4H-carborundum, silicon vacancies, defects of charge +2 on quasi-cubic Si sites of the 4H lattice, mean over crystal directions, ignoring scattering by free carriers by HSE06 (partly with r2SCAN force constants) + T-matrix and Boltzmann transport (remark: the same calculation in r2SCAN missed its lab check on dopants that give free carriers; the defect's scattering is probably a little low; the change in the bonds probably reaches beyond the atoms calculated; rough, as it's largely extrapolated to long waves; rough, as its electronic state depends on the k-points; a lower structure may have been missed; this charge state may not be the stable one) -> lattice thermal conductivity (LTC) with 1 × 10^21 defects/cm^3 at T = 300 K 45.2 W/mK